First-principles data

| Compound | Space group | System | Theory | Remark | Result |
|---|---|---|---|---|---|
| cubic BAs | F-43m | Zn on B's site, in its lowest form at each charge | DD-r²SCAN | not checked against measurements | defect relaxation volume in charge state -1 at E$_F$ = E$_{VBM}$ 14.2 Å3; relaxation volume at charge -1, Fermi level at the bottom of the conduction band 15.3 Å3; rate of change of the formation energy with equibiaxial tensile strain in (001), charge -1, Fermi level at the top of the valence band -198 meV/%; linear coefficient of E$_f$(ε) for uniaxial stress in the [110] direction, ε > 0 in tension, charge state -1, ε$_F$ at the VBM -97 meV/% |
| amorphous indium gallium zinc oxide with an atomic ratio of In:Ga:Zn = 1:1:2 | - | O atom (bonded to 2 In, 1 Ga and 1 Zn; 3.11 Å from the defect) at an O vacancy (charge 0; the missing O was bonded to 1 In, 1 Ga and 2 Zn; nearest metals Zn at 1.8 Å, In at 1.9 Å, Zn at 1.9 Å, Ga at 2.5 Å and Zn at 3.4 Å) | LAK on r²SCAN geometries | such values missed their lab check; a learned potential made the glass | electric quadrupole coupling constant C_Q of the O-17 nucleus -2.28 MHz |
| BCl3 adsorbed on hydroxylated α-Al2O3(1-102), with 4.1 terminal OH and 4.1 bridging OH per nm² | - | coverage 0.82 per nm², intact | r²SCAN+rVV10 | - | surface distortion energy 1.06 eV; adsorbate distortion energy 1.71 eV; interaction energy of adsorbate and substrate frozen in their adsorbed geometries -4.66 eV; nonlocal dispersion contribution to the adsorption energy -0.37 eV; change in zero-point vibrational energy on adsorption 0.04 eV; highest adsorbate harmonic frequency 1031 cm-1 |
| aqueous Si-N scission with H$_3$PO$_4$ as the etching species (SiF$_3$-NHCH$_3$ cluster for SiCN) | - | 3 extra explicit H2O, [etchant] = 1 M, associative pathway | LC-ωPBE-D3(BJ)/SMD//B3LYP-D4 | this method missed its lab check; the change with temperature is unreliable; ωB97M-V's Si-N barriers are far below those from measured etch rates | base-10 logarithm of the per-bond Eyring rate in s⁻¹ at 80 °C and an etchant concentration of 1 mol L⁻¹ 2.9; base-10 logarithm of the per-bond Eyring rate in s⁻¹ at 160 °C and an etchant concentration of 1 mol L⁻¹ 5.0 |